Computed values

Calculations on amorphous Sn38In35Si27 oxide with r2SCAN meta-GGA (remark: a learned potential made the glass) yield a static dielectric constant of 12.4.

With r2SCAN meta-GGA, we obtain for a-(SnO2)0.8(SiO2)0.12(WO3)0.08 (remark: a learned potential made the glass) a static dielectric constant of 13.9.

Calculations on a-Si52C23N25 (at.%, 2.590 g/cc) with r2SCAN+rVV10 (remark: a learned potential made the glass) yield a Young's modulus of elasticity of 211 GPa, an average nearest-neighbor bond length of 1.917 angstrom, an energy of formation of -0.268 eV atom⁻¹ and a P of -9.4 GPa.

With r2SCAN+rVV10, we obtain for a-Ge19Te17S64 (at.%) (remark: a learned potential made the glass) a mass density (ρ) of 3.183 g/cm³, a Young's modulus of elasticity of 13.4 GPa, a ⟨CN⟩ of 2.42, an average nearest-neighbor bond length of 2.293 angstrom and an energy of formation of -0.111 eV atom⁻¹.

With r2SCAN meta-GGA, we obtain for a-Ni51W10N39 (at.%) (remark: a learned potential made the glass) a mass density (ρ) of 7.534 g/cm³, a ⟨CN⟩ of 7.61, an average nearest-neighbor bond length of 2.310 angstrom and an energy of formation of 0.0954 eV atom⁻¹.

Calculations on amorphous H40C30Si30 at 1.996 g/cm³ with r2SCAN+rVV10 (remark: a learned potential made the glass) yield a Young's modulus of elasticity of 108 GPa, an average nearest-neighbor bond length of 1.895 angstrom, an energy of formation of -0.00311 eV atom⁻¹ and a P of -1.5 GPa.

Calculations on a-Al0.72Si0.28O1.276N0.243 with r2SCAN meta-GGA (remark: a learned potential made the glass) yield a static dielectric constant of 7.74.

Calculations on amorphous Al41Hf36Si23 oxide with r2SCAN with HSE06's shift (remark: a learned potential made the glass) yield a calculated Tauc gap of 5.92 eV and an index of refraction at 633 nm of 1.805.

With r2SCAN meta-GGA, we obtain for amorphous Co54Fe20B26 alloy (at.%) (remark: a learned potential made the glass) a mass density (ρ) of 7.933 g/cm³, a ⟨CN⟩ of 12.1, an average nearest-neighbor bond length of 2.390 angstrom and an energy of formation of -0.0174 eV atom⁻¹.

With r2SCAN meta-GGA, we obtain for amorphous Hf55Si45 oxynitride with 28% N (remark: a learned potential made the glass) a static dielectric constant of 12.7.

Calculations on a-C50H50 (1.738 g/cc) with r2SCAN+rVV10 (remark: a learned potential made the glass) yield a Young's modulus of elasticity of 102 GPa, a ⟨CN⟩ of 3.50, an average nearest-neighbor bond length of 1.488 angstrom, an energy of formation of 0.0744 eV atom⁻¹ and a P of 8.1 GPa.

With r2SCAN meta-GGA, we obtain for a-(Al2O3)0.321(SiO2)0.507(B2O3)0.172 (remark: a learned potential made the glass) a static dielectric constant of 5.16.

With r2SCAN with HSE06's shift, we obtain for amorphous Zr76Mg24 oxide (remark: a learned potential made the glass) a calculated Tauc gap of 5.18 eV and an index of refraction at 633 nm of 2.117.

With r2SCAN with HSE06's shift, we obtain for amorphous Hf40Al29Y17Sc14 oxynitride with 37% N (remark: a learned potential made the glass) a calculated Tauc gap of 3.82 eV and an index of refraction at 633 nm of 2.198.

Calculations on a-Ga19Ge38Se43 (at.%) with r2SCAN with HSE06's shift (remark: a learned potential made the glass; this method failed a lab check: Tauc gap, between like materials) yield a calculated Tauc gap of 0.759 eV.

Calculations on a-(Ga2O3)0.361(In2O3)0.279(SnO2)0.361 with r2SCAN meta-GGA (remark: a learned potential made the glass) yield a static dielectric constant of 13.9.